Calculated properties

Calculations on Ta4NbHfSi12 (space group I222) with LAK yield a DOS near EF (about ±0.4 eV) of 0.258 states/eV per atom. Calculations on the (001) surface of Hf2ZrCN2 (space group I4/mmm) (13.9 Å film) with PBE+rVV10L yield a DOS near EF (about ±0.2 eV) of 0.261 states/eV per atom. With rVV10, we obtain for a sheet of GeBi2Te4 (space group R-3m) (1 layer) a directional harmonic mean hole mass ⟨1/mh*⟩⁻¹ of 0.548 m₀. With LDA, we obtain for neutral Ti_Zr in Ti3ZrSi4 (space group Pm) (32-atom cell) a DOS near EF (about ±0.4 eV) of 0.423 states/eV per atom.